DFT results

1. AgFe2InTe4 [I-42m]: UppASD on a fit to orders in HSE06 T_N used for spin dynamics 278 K